Calculated properties

cubic HfFe₄Pt (space group F4̄3m), neutral hafnium-site vacancy (V_Hf), 24 atoms per supercell
functional: HSE06 hybrid DFT
remark: doubtful
net spin magnetic moment per cell: 44.48 μ_B

(100) tetragonal Y₃Ge₂ surface (space group P4/mbm), 7.5 Å thin film
functional: r2SCAN+D3(BJ)
surface energy γ: 1.5 J/m2

(101̄0) hexagonal Ti₃Pd₃Ge₂Si surface (space group P6̄2m), 22.6 Å thin film
functional: r2SCAN+D3(BJ)+SOC
average DOS within approximately ±0.2 eV of the Fermi level: 0.613 states/eV per atom

trigonal Sn₂Ge₃C (space group P3m1)
functional: MACE-MPA-0 (machine-learned potential)
G_VRH: 22.85 GPa
VRH-averaged elastic modulus E: 61.04 GPa
elastic modulus C11: 88.59 GPa
elastic modulus C12: 47.77 GPa
elastic modulus C13: 41.31 GPa
elastic modulus C33: 121.8 GPa

Pt2AuZn7 (space group P3m1), (11-20) surface, 8.5 Å film
functional: HSE06 hybrid DFT
remark: doubtful: it includes the strain energy of another functional's geometry
surface energy γ: 0.9 J/m2

monoclinic Sr₂Ba₃CdPb₂Te₈ (space group C2/m)
functional: DFT (PBEsol)
remark: doubtful
hole effective mass (harmonic mean over directions): 0.399 mₑ

AlB2-type manganese diboride, palladium on the manganese site (Pd_Mn), on 1 of 8 sublattice sites
functional: r2SCAN meta-GGA
remark: not the ground state
a-axis lattice constant: 3.002 Å
length of lattice vector c: 3.162 Å
average nearest-neighbor distance at the 12-coordinate dopant site: 2.405 Å
relative change in volume per atom: 3.719 %

trigonal Hf₆NiTe₂ (space group P31m), selenium on the tellurium site (Se_Te), on 1 of 6 sublattice sites
functional: r2SCAN meta-GGA
a-axis lattice constant: 7.570 Å
length of lattice vector c: 3.648 Å
average nearest-neighbor distance at the 9-coordinate dopant site: 2.890 Å
relative change in volume per atom: -1.390 %

FrAsH (space group C2/m), (010) surface, 11.5 Å film
functional: HSE06 hybrid DFT
calculated minimum direct energy gap: 0.628 eV

orthorhombic tellurium (space group P2₁2₁2₁), substitutional antimony (Sb_Te) (site 2 of 4), on 1 of 32 sublattice sites
functional: DFT-LDA
remark: doubtful: it includes the strain energy of another functional's geometry
energy of substitution: 0.3 eV

(001) monoclinic strontium zirconium oxide surface (space group C2/c), 11.1 Å thin film
functional: r2SCAN meta-GGA
electron affinity: 1.5 eV

monoclinic BaSr₂Te₃ (space group C2/c)
functional: r2SCAN meta-GGA
hole effective mass (harmonic mean over directions): 0.401 mₑ
G_VRH: 20.51 GPa
VRH-averaged elastic modulus E: 51.03 GPa
Poisson's ratio (Voigt–Reuss–Hill average): 0.244
longitudinal wave velocity of the polycrystalline aggregate: 3.540 km s⁻¹
v_t (polycrystal): 2.060 km s⁻¹